Computed values

formula & system & method & remark & result \\
\hline
Ru(0001) (clean surface) & isopropoxodimethylaluminium adsorbed on a full inhibitor layer of butanethiol (bound by BuSH → C4H9S* + ½ H2; 5.7 per nm²), less one molecule per cell,, 1.57 nm² cell, gas at 10 Pa & transition-state theory on optB88-vdW//r2SCAN+rVV10 & not checked against measurements; with estimated vibrations & log10 of the equilibrium fractional coverage by the intact molecule, ignoring reactions (250 °C) -7.0 \\
non-crystalline HfO2 with 6.7 surface OH groups per square nanometer & tetrakis(dimethylamido)hafnium adsorbed on a full inhibitor layer of butanethiol (bound by BuSH + OH* → C4H9S* + H2O; 3.3 per nm²), less one molecule per cell,, 1.19 nm² cell, gas at 10 Pa & transition-state theory on rev-vdW-DF2//r2SCAN+rVV10 & not checked against measurements; one patch of a glass that a learned potential made; with estimated vibrations & log10 of the equilibrium fractional coverage by the intact molecule, ignoring reactions (250 °C) -13.2 \\
amorphous TiO2 with 4.1 OH per nm² & tetrakis(dimethylamido)titanium adsorbed on a full inhibitor layer of (dimethylamino)trimethylsilane (bound by SiMe3(NMe2) + H* → SiC3H9* + C2H7N; 3.4 per nm²), less one molecule per cell,, 1.46 nm² cell, gas at 10 Pa & transition-state theory on rev-vdW-DF2//r2SCAN+rVV10 & not checked against measurements; one patch of a glass that a learned potential made; with estimated vibrations & log10 of the equilibrium fractional coverage by the intact molecule, ignoring reactions (250 °C) -8.8 \\
NH2/NH-terminated amorphous Si3N4 (4.3 NH2/nm², 4.3 NH/nm²) & HfCl4 adsorbed on a full inhibitor layer of benzoic acid (bound by PhCOOH + NH2* → C7H5O2* + NH3; 4.3 per nm²), less one molecule per cell,, 1.16 nm² cell, gas at 10 Pa & transition-state theory on r2SCAN+rVV10 & not checked against measurements; one patch of a glass that a learned potential made; the slab has a lower form; with estimated vibrations & log10 of the equilibrium fractional coverage by the intact molecule, ignoring reactions (250 °C) -7.6 \\
bare W(110) & tetrakis(dimethylamido)hafnium adsorbed on a full inhibitor layer of acetylacetone (enol) (bound by Hacac → C5H7O2* + ½ H2; 2.7 per nm²), 1.48 nm² cell, gas at 10 Pa & transition-state theory on r2SCAN+rVV10 & not checked against measurements; with estimated vibrations & log10 of the equilibrium fractional coverage by the intact molecule, ignoring reactions (250 °C) -8.6 \\
non-crystalline Al2O3 with 7.2 surface OH groups per square nanometer & 1-hexyne adsorbed, 1.11 nm² cell, gas at 10 Pa & transition-state theory on r2SCAN+rVV10 & not checked against measurements; includes a surface proton's move; one patch of a glass that a learned potential made; the slab has a lower form & log10 of the equilibrium fractional coverage by the intact molecule, ignoring reactions (250 °C) -5.5 \\
non-crystalline SiO2 with 4.1 surface OH groups per square nanometer & bis(acetylacetonato)dicarbonylruthenium adsorbed on a full inhibitor layer of bis(dimethylamino)dimethylsilane (bound by SiMe2(NMe2)2 + H* → SiC4H12N* + C2H7N; 2.1 per nm²), 1.45 nm² cell, gas at 10 Pa & transition-state theory on ωB97M-V//r2SCAN+rVV10 & not checked against measurements; one patch of a glass that a learned potential made; the slab has a lower form; with estimated vibrations & log10 of the equilibrium fractional coverage by the intact molecule, ignoring reactions (250 °C) -7.3 \\
bare Mo(110) & tetrakis(dimethylamido)zirconium adsorbed, 1.12 nm² cell, gas at 10 Pa & transition-state theory on r2SCAN+rVV10 & crowded by its periodic images & log10 of the equilibrium fractional coverage by the intact molecule, ignoring reactions (250 °C) 0.0 \\
clean NiSi(010) facet (space group No. 62 in the Pnma setting, shortest lattice vector b) & MoCl5 adsorbed on a full inhibitor layer of aniline (bound by aniline → C6H6N* + H*; 2.7 per nm²), 1.13 nm² cell, gas at 10 Pa & transition-state theory on rev-vdW-DF2//r2SCAN+rVV10 & not checked against measurements; the slab has a lower form; with estimated vibrations & log10 of the equilibrium fractional coverage by the intact molecule, ignoring reactions (400 °C) -0.1 \\
Co(0001) (clean surface) & HfCl4 adsorbed on a full inhibitor layer of ethanol (bound by EtOH → C2H5O* + ½ H2; 5.4 per nm²), 1.47 nm² cell, gas at 10 Pa & transition-state theory on optB88-vdW//r2SCAN+rVV10 & not checked against measurements; it binds more strongly between the inhibitors; rates may be too high at low temperature; with estimated vibrations & log10 of the equilibrium fractional coverage by the intact molecule, ignoring reactions (250 °C) -8.8 \\
a-Si2N2O (NH2: 1.7 nm⁻², OH: 3.4 nm⁻², NH: 3.4 nm⁻²) & GeH4 adsorbed, 1.18 nm² cell, gas at 10 Pa & transition-state theory on optB88-vdW//r2SCAN+rVV10 & not checked against measurements; one patch of a glass that a learned potential made; the slab has a lower form & log10 of the equilibrium fractional coverage by the intact molecule, ignoring reactions (250 °C) -7.7 \\
AlN(0001) with 0.75 ML NH2 + 0.25 ML NH3 on the surface Al atoms & RuO4 adsorbed, 1.00 nm² cell, gas at 10 Pa & transition-state theory on optB88-vdW//r2SCAN+rVV10 & not checked against measurements; the polar slab has an unscreened field & log10 of the equilibrium fractional coverage by the intact molecule, ignoring reactions (250 °C) -6.7 \\
hydroxylated monoclinic ZrO2(-111), with 4.5 bridging OH per nm² & tetrakis(dimethylamido)molybdenum adsorbed, 1.33 nm² cell, gas at 10 Pa & transition-state theory on r2SCAN+rVV10 & not checked against measurements; includes a rearrangement of the surface & log10 of the equilibrium fractional coverage by the intact molecule, ignoring reactions (250 °C) -2.8 \\
Cu(111) (clean surface) & (cyclopentadienyl)tris(dimethylamido)hafnium adsorbed on a full inhibitor layer of butylamine (bound by BuNH2 → C4H10N* + ½ H2; 6.1 per nm²), less one molecule per cell,, 1.48 nm² cell, gas at 10 Pa & transition-state theory on rev-vdW-DF2//r2SCAN+rVV10 & not checked against measurements; with estimated vibrations & log10 of the equilibrium fractional coverage by the intact molecule, ignoring reactions (250 °C) -11.4 \\
clean (100) surface of TiN & MoO2Cl2 adsorbed on a full inhibitor layer of 1-hexyne (bound by BuCCH → C6H9* + ½ H2; 5.6 per nm²), less one molecule per cell,, 1.78 nm² cell, gas at 10 Pa & transition-state theory on optB88-vdW//r2SCAN+rVV10 & not checked against measurements; it binds more strongly between the inhibitors; with estimated vibrations & log10 of the equilibrium fractional coverage by the intact molecule, ignoring reactions (400 °C) -7.5 \\
W native oxide, modeled as a-WO3 with 4.1 OH/nm² & tetrakis(tert-butoxo)hafnium adsorbed, 1.46 nm² cell, gas at 10 Pa & transition-state theory on rev-vdW-DF2//r2SCAN+rVV10 & not checked against measurements; one patch of a glass that a learned potential made & log10 of the equilibrium fractional coverage by the intact molecule, ignoring reactions (250 °C) -6.1 \\